| crystal | space group | case | functional | remark | result |
|---|---|---|---|---|---|
| Ta2CrN3 | P-6m2, no. 187 | at 4 GPa | PBEsol | doubtful | mean density of states in a window of roughly ±0.2 eV centred on EF 0.443 states/eV per atom |
| BaN2 | C2/c | - | PBE+D3 | - | mean density of states in a window of roughly ±0.2 eV centred on EF 0.484 states/eV per atom |
| CdRuP2 | R3m, no. 160 | - | r2SCAN | doubtful: the average over energy may be far from the value at the Fermi level itself, and can even change the other way | mean density of states in a window of roughly ±0.2 eV centred on EF 0.780 states/eV per atom |
| LaNiBN | P4/nmm, no. 129 | +2.4% biaxial strain in the (110) plane, other dimensions held | PBE | - | mean density of states in a window of roughly ±0.2 eV centred on EF 0.458 states/eV per atom |
| CoPd3GeSi3 | Pm, no. 6 | - | PBEsol | - | mean density of states in a window of roughly ±0.2 eV centred on EF 0.292 states/eV per atom |
| AuGaO2 | P4mm, no. 99 | - | PBE+D3(BJ) | - | mean density of states in a window of roughly ±0.2 eV centred on EF 0.330 states/eV per atom; average Fermi velocity 2.226 10⁵ m/s |
| CdSnS2 | P4mm, no. 99 | - | LDA | doubtful | mean density of states in a window of roughly ±0.2 eV centred on EF 0.212 states/eV per atom |
| TiN | P6_3/mmc, no. 194 | - | SCAN | - | mean density of states in a window of roughly ±0.2 eV centred on EF 0.349 states/eV per atom |
| VSn2S6 | P-3m1, no. 164 | - | r²SCAN+rVV10 | - | mean density of states in a window of roughly ±0.2 eV centred on EF 0.286 states/eV per atom; spin polarization near EF 94.94 %; largest atomic spin magnetic moment 1.388 Bohr magnetons |
| Ti3CN2 | Immm, no. 71 | -1.2% biaxial strain in the (010) plane | PBEsol | - | mean density of states in a window of roughly ±0.2 eV centred on EF 0.345 states/eV per atom; E_strained − E_unstrained 6.356 meV/atom; mean biaxial stress (tension positive) -9.027 GPa |
| WMoB2 | I-4m2, no. 119 | - | PBEsol | - | mean density of states in a window of roughly ±0.2 eV centred on EF 0.329 states/eV per atom |
| Fe4SbAs | P4mm, no. 99 | -3.6% biaxial strain in the (110) plane | PBEsol | - | mean density of states in a window of roughly ±0.2 eV centred on EF 0.902 states/eV per atom; spin polarization near EF -34.66 %; largest atomic spin magnetic moment 2.332 Bohr magnetons; mean biaxial stress (tension positive) -9.309 GPa |
| Ga4NP2As | Amm2 | at 8 GPa | revTPSS | - | mean density of states in a window of roughly ±0.2 eV centred on EF 0.085 states/eV per atom |
| Hf2ZrTiN4 | P2/m, no. 10 | -1% biaxial strain in the (100) plane | PBEsol | - | mean density of states in a window of roughly ±0.2 eV centred on EF 0.347 states/eV per atom; E_strained − E_unstrained 3.660 meV/atom; mean biaxial stress (tension positive) -5.109 GPa |
| ZrBi | P6_3/mmc, no. 194 | - | PBEsol | - | mean density of states in a window of roughly ±0.2 eV centred on EF 0.466 states/eV per atom |
| Pd2SeTe | P-6m2, no. 187 | +1% biaxial strain in the (0001) plane | PBE | - | mean density of states in a window of roughly ±0.2 eV centred on EF 0.564 states/eV per atom; E_strained − E_unstrained 1.946 meV/atom; mean biaxial stress (tension positive) 1.493 GPa |